Simulation summary

CdAlPSe [R3m, #160], in the ZnAlPSe lattice by DFT (LDA) → lowest q = 0 optical phonon frequency ν_opt (minus sign if imaginary) 31.45 cm⁻¹